With PBEsol, we obtain for orthorhombic Al2N4ScY (space group Pmmm, no. 47) (remark: doubtful: the cell and its end members may not have kept one structure) an YSc3N4–YAl3N4 mixing energy (Pmmm endmembers as reference) of 141.0 meV/atom.